DFT results

1. Cd3GeO5 (#129), (101) surface: DFT-r2SCAN ionization potential (IP) 6.22 eV